compound  space group  system  theory  remark  result
amorphous ternary oxide containing indium and zinc in a mole ratio of 2 to 1  -  O atom (bonded to 3 In and 1 Zn at 2.00 to 2.28 Å), defect-free quenched configuration #1  HSE06 on r2SCAN geometries  such values missed their lab check; a learned potential made the glass  C_Q (e²qQ/h) of ¹⁷O 1.59 MHz
amorphous ternary oxide containing indium and zinc in a mole ratio of 1 to 2  -  O vacancy (charge +1; the missing O was bonded to 1 In and 3 Zn; nearest metals In at 2.2 Å, Zn at 2.4 Å, Zn at 2.5 Å, Zn at 2.6 Å and Zn at 3.3 Å)  r2SCAN meta-GGA  not checked against measurements; a learned potential made the glass; the structure isn't a minimum in HSE06; it may ionize in a larger cell; this form is never the stable one in HSE06  standard deviation σ of the entire In, Ga and H hyperfine pattern in ESR 367.7 mT; RMS field spread σ_B of the whole In, Ga and H EPR hyperfine pattern about its center of gravity (largest single-nucleus contribution excluded) 5.8 mT; PR_spin (fraction of cell, ≈160 atoms) 0.044
gaseous MnCp(OH)⁻  -  quintet, anion of: (cyclopentadienyl)(hydroxo)manganese  ωB97X-D3(BJ)  -  minimum center–ligand bond length r(Mn–C) 2.407 Å; maximum Mn–C distance (central atom to ligand) 2.690 Å; Mn–O separation 1.884 Å; cyclopentadienyl–manganese–oxygen angle 147 deg
gaseous iPrCp  -  name: isopropylcyclopentadienyl radical  r2SCAN-D4//ωB97X-D3(BJ)  not checked against measurements  IP_vert 7.80 eV; adiabatic IP (cation undergoes rearrangement) 7.05 eV; EA (vertical) 1.41 eV; vertical detachment energy of the anion 1.81 eV
uncovered (110) face of molybdenum  -  surface Mo atom (bonded to 10 Mo, and to 2 C of the adsorbate; 0.1 Å above the adsorbate-free surface's top heavy atom; one of 2 alike) beside intact adsorbed RuCp2, adsorption density 0.89 nm⁻²  PBEsol ΔSCF on r2SCAN+rVV10 geometries  its lab check passed, but had no case like this; partly dissociated, with a bond stretched by over 18%  Mo 3d5/2 core-electron binding energy (CEBE) from E_F on a scale anchored to one measured line 227.77 eV; XPS chemical shift of Mo 3d5/2 from the substrate component -0.13 eV
a 3-atom Ta cluster on α-cristobalite SiO2(101) with 4.9 F per nm²  -  lowest form found, unreacted with the surface  DFT (PBEsol)  the same calculation in r2SCAN+rVV10 missed its lab check; rests on an intact structure that is metastable against reacting with the surface; the flat form isn't level  −E_form per atom of the adsorbed cluster, relative to isolated adatoms (positive = stable) 4.53 eV; energy per atom relative to the bulk metal 4.30 eV; average energy per atom needed to remove all atoms of the cluster from the surface to vacuum as free atoms 4.63 eV
gas-phase electron-impact dissociative ionization e + ICN → CN⁺ + I + 2e  -  parent molecule: cyanogen iodide  B2GP-PLYP-D3(BJ)//ωB97X-D3(BJ)  this method's mean absolute error is over its lab check's limit  reaction threshold energy from thermochemistry at 0 K 17.45 eV
gas-phase reaction e + BBr3(CO) → BBr2(CO) + Br⁺ + 2e  -  -  CCSD(T)//ωB97X-D3(BJ)  not checked against measurements  reaction threshold energy from thermochemistry at 0 K 14.47 eV
uncovered (111) face of iridium  -  C atom (bonded to 3 H and Si; one of 3 alike) of intact adsorbed SiMe3(NMe2), adsorption density 0.98 nm⁻²  PBEsol ΔSCF on r2SCAN+rVV10 geometries  its lab check passed, but had no case like this  C 1s core-electron binding energy (CEBE) from E_F on a scale anchored to one measured line 283.73 eV
amorphous InGaZnO4 with a low mass density of 5.53 g cm⁻³  -  O atom (neighbours Ga at 1.83 Å (which has 4 O), Ga at 1.92 Å (4 O), In at 2.06 Å (5 O); 1.38 Å from the defect) at an O vacancy (charge +2; the missing O was bonded to 1 In, 2 Ga and 1 Zn; nearest metals Ga at 2.1 Å, Ga at 2.2 Å, In at 2.5 Å, Zn at 2.8 Å and Ga at 3.7 Å)  r2SCAN with a full core hole  such values missed their lab check; a learned potential made the glass  O K-edge XAS onset shift vs. the same atom in the defect-free structure 0.62 eV; defect-induced shift of the same atom's O K-edge absorption centroid 0.56 eV
a-Si3N4 with 4.3 NH2/nm² and 4.3 NH/nm²  -  reaction WF6 → WF5* + F* at a full inhibitor layer of acetic acid (bound by AcOH + NH2* → C2H3O2* + NH3; 4.3 per nm²), less one molecule per cell,, supercell area 1.16 nm², p_gas = 10 Pa  transition-state theory on HSE06-D3(BJ)//r2SCAN+rVV10  not checked against measurements; its edge-sharing tetrahedra may be unusually reactive; one patch of a glass that a learned potential made; the slab has a lower form; with estimated vibrations  Arrhenius activation energy of the surface reaction starting from the adsorbed state at 400 °C 0.68 eV; log10 of the surface reaction rate constant relative to the adsorbed state, k in s⁻¹, T = 400 °C 7.7; log10 of the reverse rate constant in s⁻¹ at 400 °C 4.7; log₁₀ of the forward reaction rate per surface site (s⁻¹) at 400 °C, back reaction ignored -0.6
gaseous RuCl(CO)  -  name: carbonylchlororuthenium  ωB97X-D3(BJ)  a ground state's spin is unsure  Ru–Cl separation 2.306 Å; Ru–C separation 1.913 Å; angle subtended at Ru by C and Cl 180 deg
wurtzite AlN with B on 16.7% of the cation sites  -  (0001) film at +2% biaxial strain, one quasi-random Al40B8N48 cell  DFT (PBEsol)  the same calculation in r2SCAN+rVV10 missed its lab check  basal-plane high-frequency permittivity ε_∞,11, 3 ∥ c 4.77; high-frequency dielectric constant parallel to the c axis 4.91
amorphous ZrO2 between TiN(001) electrodes with 5.2 more O per nm²  -  O atom (bonded to 3 Zr at 2.08 to 2.22 Å; 4.0 Å into the amorphous ZrO2 from the electrode's outer plane) in a stack  r2SCAN meta-GGA  one small model of the interface  net atomic charge of O from Bader analysis of the ground state -1.32 e; core-hole-induced increase in on-site electron occupation for bands within about 1 eV of E_F 0.00
Pt3Ga intermetallic  P4/mbm, no. 127  cell and coordinates from the r²SCAN meta-GGA  r2SCAN meta-GGA  -  resistivity–mean free path product for transport along a, constant-λ approximation 13.6 ×10⁻¹⁶ Ω m²; ρλ along the c axis at constant λ 19.7 ×10⁻¹⁶ Ω m²; resistivity times electron mean free path (same λ for all states, from the directional mean of the conductivity) 15.1 ×10⁻¹⁶ Ω m²
one Mg atom on free-standing monolayer 1H-WSe2 with one W vacancy  -  -  HSE06+rVV10 on r2SCAN+rVV10 geometries  the same calculation in r2SCAN+rVV10 missed its lab check  E_b at the lowest-energy site, relative to the free atom (positive = bound) 5.24 eV; energy at the most stable site relative to an adatom on the pristine sheet -4.93 eV